Simulation summary

compound  case  theory  remark  standard Gibbs energy change at 25 °C [kJ/mol]
aqueous conversion of [Cu(C5HF6O2)(H2O)4]⁺ (octahedral, doublet, ligand bound by 2 carbonyl O) to [Cu(C5HF6O2)(H2O)3]⁺ (square pyramidal, doublet, ligand bound by 2 carbonyl O)  balanced by liquid water; ligand, in any protonation state: hexafluoroacetylacetonate  LC-ωPBE-D3(BJ)/SMD//B3LYP-D4 with no outer waters  not checked against measurements  -1.6